DFT results

| Formula | Symmetry | System | Theory | Result |
|---|---|---|---|---|
| PtTeCl2 | #2 | - | rev-vdW-DF2 | CBM effective mass 0.54 mₑ |
| TiAu9 (010) surface | #12 | film thickness 8.0 Å | r2SCAN | DOS within ~0.2 eV of EF 0.572 states/eV per atom |